First-principles data

| Crystal | Space group | System | measured | Theory | Remark | Result |
|---|---|---|---|---|---|---|
| Au2RhZn5 | Fmmm | - | - | PBEsol | - | lattice parameter a 5.617 Å; unit-cell edge length b 5.629 Å; cell length c 14.57 Å; ρ_calc 11.88 g/cm3; mean nearest-neighbour (NN) spacing 2.644 Å; mean Rh–neighbor distance (12 nearest neighbors) 2.693 Å |
| Fe3Mn3Ni2Pt2 | P4mm | - | - | PBEsol | - | lattice parameter a 2.717 Å; cell length c 16.57 Å |
| AlCo2Hf2InIr2 | P-4m2 | point defect Zn_Co, 1-in-8 replacement | - | r2SCAN | - | lattice parameter a 4.448 Å; cell length c 6.337 Å; average bond length at the dopant site (14 nearest neighbors) 2.931 Å; relative variation of the volume per atom 0.789 % |
| Cd3HgS2Te2 | Amm2 | Sb substituting for Hg, 1 in 4 | - | r2SCAN | - | lattice parameter a 4.408 Å; unit-cell edge length b 9.069 Å; cell length c 12.19 Å; average bond length at the dopant site (4 nearest neighbors) 2.836 Å; relative variation of the volume per atom 0.942 % |
| O5V2 | Cc | - | - | r2SCAN | - | lattice parameter a 7.334 Å; unit-cell edge length b 7.419 Å; cell length c 8.885 Å |
| ordered AlP0.5Sb0.5 | R3m | point defect Bi_Sb (site 2 of 2), 1-in-8 replacement | - | r2SCAN | - | lattice parameter a 4.124 Å; cell length c 40.58 Å; average bond length at the dopant site (4 nearest neighbors) 2.653 Å; relative variation of the volume per atom 0.535 % |
| AlGaIn2P4 | P3m1 | - | - | r2SCAN | - | lattice parameter a 4.006 Å; cell length c 13.23 Å |
| Ga4Ir3PdY2 | C222 | point defect Co_Ir (4-fold site), 1-in-9 replacement | - | r2SCAN | - | lattice parameter a 5.833 Å; unit-cell edge length b 5.835 Å; cell length c 10.45 Å; average bond length at the dopant site (4 nearest neighbors) 2.390 Å; relative variation of the volume per atom -0.883 % |
| La2LiO6Ru | C2/m | point defect Mn_Ru, 1-in-4 replacement | - | r2SCAN | not the ground state | lattice parameter a 9.565 Å; unit-cell edge length b 5.471 Å; cell length c 5.585 Å; average bond length at the dopant site (6 nearest neighbors) 1.896 Å; relative variation of the volume per atom -1.652 % |
| CaCl2O2Pb2 | - | point defect Sb_Pb in a sheet, 1-in-10 replacement | - | HSE06 | - | lattice parameter a 3.898 Å; unit-cell edge length b 12.74 Å; geometric thickness (center to center of the outermost atoms) 3.795 Å; average bond length at the dopant site (3 nearest neighbors) 2.134 Å; change in the in-plane area per atom 0.383 % |
| HgCN2 | P21/c | As substituting for C, 1 in 8 | - | r²SCAN+rVV10 | - | lattice parameter a 5.535 Å; unit-cell edge length b 6.958 Å; cell length c 6.746 Å; average bond length at the dopant site (2 nearest neighbors) 1.758 Å; relative variation of the volume per atom 1.862 % |
| Ru3ScTi2 | P4/mmm | point defect Pt_Ru (next to 6 Ru and 8 Ti), 1-in-12 replacement | - | r2SCAN | - | lattice parameter a 3.106 Å; cell length c 9.418 Å; average bond length at the dopant site (14 nearest neighbors) 2.875 Å; relative variation of the volume per atom 0.828 % |
| zinc-blende HgS | - | point defect Sb_S, 1-in-16 replacement | - | r2SCAN | - | lattice parameter a 5.963 Å; average bond length at the dopant site (4 nearest neighbors) 2.692 Å; relative variation of the volume per atom 1.773 % |
| In2Te3 | I41md | point defect Ga_In, 1-in-12 replacement | - | r2SCAN | - | lattice parameter a 8.136 Å; cell length c 12.63 Å; average bond length at the dopant site (4 nearest neighbors) 2.652 Å; relative variation of the volume per atom -1.400 % |
| Cd3ZnSSe3 | Amm2 | Al substituting for Zn, 1 in 4 | - | r2SCAN | - | lattice parameter a 4.214 Å; unit-cell edge length b 8.453 Å; cell length c 12.00 Å; average bond length at the dopant site (4 nearest neighbors) 2.440 Å; relative variation of the volume per atom 1.316 % |
| Ga13Pb2Al10N25 | P1 | middle pair | - | HSE06 | - | lattice parameter a 7.779 Å; unit-cell edge length b 9.556 Å; cell length c 9.594 Å; shortest Pb–Pb distance 4.507 Å |
| C2GaSeTi4 | P-6m2 | point defect Zr_Ti (site 2 of 2), 1-in-16 replacement | - | r2SCAN | - | lattice parameter a 3.187 Å; cell length c 12.51 Å; average bond length at the dopant site (3 nearest neighbors) 2.268 Å; relative variation of the volume per atom 1.493 % |
| MgV4S8 | F-43m | P substituting for S (4-fold site), 1 in 32 | - | r2SCAN | - | lattice parameter a 9.873 Å; average bond length at the dopant site (4 nearest neighbors) 2.470 Å; relative variation of the volume per atom 0.129 % |
| Ni3AuO | Pm-3m | N substituting for O, 1 in 7 | - | r2SCAN | - | lattice parameter a 3.828 Å; average bond length at the dopant site (6 nearest neighbors) 1.851 Å; relative variation of the volume per atom -0.284 % |
| Ruddlesden-Popper Ba2O4Sn | - | point defect Au_Sn, 1-in-5 replacement | - | r2SCAN | - | lattice parameter a 4.180 Å; cell length c 13.21 Å; average bond length at the dopant site (6 nearest neighbors) 2.104 Å; relative variation of the volume per atom 0.227 % |
| CsCuCoS2 | I-4m2 | - | - | PBEsol | - | lattice parameter a 3.834 Å; cell length c 13.82 Å; ρ_calc 5.225 g/cm3; mean nearest-neighbour (NN) spacing 2.535 Å; min. internuclear distance 2.298 Å |
| NbNiRh | Amm2 | point defect Ti_Nb (next to 2 Nb, 4 Ni and 6 Rh), doped with 8.33% titanium | - | r2SCAN | - | lattice parameter a 3.885 Å; unit-cell edge length b 3.581 Å; cell length c 12.04 Å; average bond length at the dopant site (12 nearest neighbors) 2.719 Å; relative variation of the volume per atom -0.513 % |
| I4PTa4Te15 | P1 | - | - | r²SCAN+D3(BJ) | - | lattice parameter a 9.145 Å; unit-cell edge length b 9.193 Å; cell length c 9.723 Å |
| N7Ti2Zr5 | R-3m | point defect W_Ti, doped with 16.7% tungsten | - | r2SCAN | - | lattice parameter a 3.183 Å; cell length c 54.28 Å; average bond length at the dopant site (6 nearest neighbors) 2.214 Å; relative variation of the volume per atom 0.026 % |
| Pt2Ni3CuAl6 | Cm | Ag substituting for Pt (next to 8 Al, 1 Cu, 4 Ni and 1 Pt), 1 in 6 | - | r2SCAN | - | lattice parameter a 12.56 Å; unit-cell edge length b 4.179 Å; cell length c 7.259 Å; average bond length at the dopant site (14 nearest neighbors) 2.768 Å; relative variation of the volume per atom 0.567 % |
| CoNi2PdSi4 | Pm | - | - | r2SCAN | - | lattice parameter a 5.293 Å; unit-cell edge length b 3.256 Å; cell length c 5.807 Å; β (conventional cell) 90.39 degrees |
| ordered CdSe0.75Te0.25 | Amm2 | point defect S_Te, 1-in-4 replacement | - | r2SCAN | - | lattice parameter a 4.385 Å; unit-cell edge length b 8.766 Å; cell length c 12.38 Å; average bond length at the dopant site (4 nearest neighbors) 2.555 Å; relative variation of the volume per atom -2.120 % |
| Sb2SnZn | I-42d | - | a = 6.273, c = 12.546 Å (chalcopyrite, 298 K) | r2SCAN | - | lattice parameter a 6.308 Å; cell length c 12.68 Å |
| S4SnV | P2/c | - | - | r²SCAN+D3(BJ) | - | lattice parameter a 5.805 Å; unit-cell edge length b 7.133 Å; cell length c 5.996 Å |
| L1₂-ordered AgPt3 | - | point defect Re_Pt, 1-in-24 replacement | - | r2SCAN | - | lattice parameter a 3.967 Å; average bond length at the dopant site (12 nearest neighbors) 2.764 Å; relative variation of the volume per atom -0.124 % |
| TaCo2Al | Fm-3m | As substituting for Al, 1 in 8 | - | r2SCAN | - | lattice parameter a 5.927 Å; average bond length at the dopant site (8 nearest neighbors) 2.560 Å; relative variation of the volume per atom 0.293 % |
| CdGaSbSe | R3m | Te substituting for Sb, 1 in 13 | - | r2SCAN | - | lattice parameter a 4.331 Å; cell length c 21.45 Å; average bond length at the dopant site (4 nearest neighbors) 2.791 Å; relative variation of the volume per atom 0.713 % |